r²SCAN gives Ga2Ni3 [R-3m, no. 166] a minimum Ni–Ga interatomic distance of 2.41 Å.
r²SCAN gives W3V3Si2 [R32, no. 155] a minimum V–W interatomic distance of 2.39 Å and a minimum V–Si interatomic distance of 2.64 Å.